{"formula": "PrB6 (111) on a B6As (0001) substrate", "xc": "r²SCAN+rVV10 with HSE06 band edges", "remark": "this method failed a lab check: a barrier's change between two metals on one substrate; 4f levels left out", "barrier height ΦBn [eV]": 2.74, "barrier height ΦBp [eV]": 0.65}